Simulation summary

We ran DFT-HSE06 on V_Si near the interface in SiO2/4H-SiC model 3, with SiO2 on both polar faces (3.2 Å into the 4H-SiC from interface 1, the Si face, (0001), of 4H-SiC against SiO2, at a site bonded to 4 C) (remark: one site in one model; shallow levels aren't counted; the defect moves or rebonds away from this site; a broken-symmetry spin state) and found that its stable charge state at the VBM of 4H-SiC is 2 e and its equilibrium charge state at EF = EC in 4H-SiC is -3 e.